* methyl-functionalized amorphous SiO2 (model of SiOCH) with 2.8 Si-CH3/nm² and 1.4 OH/nm², reaction O-H* + Ru(chd)(CO)3 → O-Ru(CO)3(chd·H)* (Ru(chd)(CO)3 = tricarbonyl(1,3-cyclohexadiene)ruthenium) at a full inhibitor layer of acetic acid (bound by AcOH + OH* → C2H3O2* + H2O; 0.7 per nm²), 1.45 nm² surface unit cell, gas-phase pressure of 10 Pa: transition-state theory on optB88-vdW//r²SCAN+rVV10 (remark: not checked against measurements; a higher saddle may lie on the way; an unconfirmed saddle; one patch of a glass that a learned potential made; the slab may have a lower form; with estimated vibrations) base-10 logarithm of the unimolecular rate constant from the adsorbed state in s⁻¹ at 250 °C -15.2